Computed values

A sheet of SrGe₂As₂ [#166] (1-layer) was studied in DFT-LDA, where its formation energy per atom equals -0.30 eV atom⁻¹.

V₂Pd₅(001) [#15] (10.5 Å thick film) was studied in DFT (PBEsol), where its E_surf equals 2.16 J m⁻².

FrNa₂P [#59] was studied in mBEEF, where its calculated band gap equals 0.66 eV.

Within DFT (PBEsol), the neutral H interstitial in La₂Ir₃RhGe₄ [#115] (30 atoms per supercell) is found to have a density of electronic states g(E) within roughly 0.4 eV on either side of the Fermi level of 0.541 states/eV per atom.

Within r2SCAN+D3(BJ), a neutral As interstitial in In3Al2P2As3 [Imm2] (30-atom cell) (remark: doubtful: the moment doesn't fit the electron count, so bands are partly filled on this k-mesh) is found to have a net spin magnetization integrated over the cell of 0.501 Bohr magnetons and a largest atomic spin magnetic moment of 0.090 Bohr magnetons.

ScZnIn₂(001) [#63] (12.4 Å thick film) was studied in HSE06 hybrid DFT, where its vacuum work function equals 3.93 eV.

Within HSEsol, HgZn₂Te₃(010) [#9] (19.8 Å thick film) is found to have a calculated smallest valence-to-conduction band gap at the same k-point of 1.587 eV.

Within HSE06 hybrid DFT, InAl₄As₃Sb₂ [#5] is found to have a formation energy per atom of -0.44 eV atom⁻¹.

TiVO₃(110) [#11] (9.8 Å thick film) was studied in r2SCAN meta-GGA (remark: doubtful), where its ⟨d_NN⟩ equals 1.917 Å, its geometric slab thickness excluding atomic radii equals 8.974 Å and its minimum interatomic distance equals 1.816 Å.

Within PBEsol+D3(BJ), ordered Cd₀.₅Hg₀.₅S(101̄0) [#166] (5.9 Å thick film) is found to have a valence band maximum below the vacuum level of 4.47 eV.

Within r2SCAN meta-GGA, a neutral Sb vacancy defect in NaLi₂Sb [#225] (32-atom supercell, elemental reference states) is found to have an energy of formation of 4.36 eV.

A (100) film of Ca₂AlF₈ (≈13-Å-thick layer, indices in the ordered crystal's lattice basis) was studied in optB88-vdW, where its vacuum work function equals 7.80 eV.

Within r2SCAN meta-GGA, a neutral Ni vacancy defect in Ni₂Se₃ [#167] (30 atoms per supercell) is found to have a density of electronic states g(E) within roughly 0.4 eV on either side of the Fermi level of 0.579 states/eV per atom.

Within MACE-MPA-0 (machine-learned potential), Cl on the Te site in Sb₂Se₂Te [#160] (1 out of 7) (remark: doubtful: it includes the strain energy of another functional's geometry) is found to have an energy of substitution of -0.73 eV.

LaMnFeSi₂ [#119] was studied in HSEsol, where its calculated band gap equals 0.00 eV.

Within LAK, Te substituting for Cl (site 2 of 3) in Na4AgCl5 [C2/m] (1 in 15) is found to have a calculated largest spacing between adjacent energy levels near the Fermi level of 1.746 eV and a calculated ε(lowest unoccupied) − ε(highest occupied) of 1.004 eV.